compound & symmetry & theory & formation energy [eV per atom] \\
\hline
SnGa5KP6 & R3m & DFT-HSE06 & -0.47 \\
HgGe5Si2SbAs & C2 & DFT-r2SCAN & 0.08 \\
Cu3GaS4 & Amm2 & DFT-r2SCAN & -0.52 \\
NdMgSb2 & Pbcm & optB86b-vdW & -0.76 \\
AlLaN2 & Pna21 & DFT-r2SCAN & -1.47 \\
Pb3La5Ge & P63/mcm & DFT-r2SCAN & -0.85 \\
Ca2GeSe3 & Immm & r²SCAN+rVV10 & -1.57 \\
ErCsO2 & I-42d & DFT-r2SCAN & -2.88 \\